the 2nd TS of V-O scission in V2O5 wet etching (etchant HF, water solvent, cluster model VO(OH)2-OVO(OH)2) (3 further explicit waters, etchant at 1 mol/L, a path on which the metal first binds the new group; at this point: V-O breaks) was studied in ωB97M-V/SMD//B3LYP-D4, where its V(central)–O(leaving) Wiberg index equals 0.10, its intrinsic atomic orbital (IAO) charge on the V center equals 1.48 e and its IAO atomic charge on the departing O atom equals -0.70 e.